Calculated properties

According to r2SCAN, the (101) surface plane of Zr2Co2Au (P4/mbm, No. 127) (10.3 Å film) has a density of states within about 0.2 eV of the Fermi level of 0.755 states/eV per atom.

At the PET-OMat-S+D3(BJ) (machine-learned potential) level, a neutral vacant phosphorus site (Va_P) (next to 4 Ga) in In3Ga5P2Sb6 (Pmm2, No. 25) (32-atom cell, from the pure elements) shows a defect formation energy of 1.97 eV.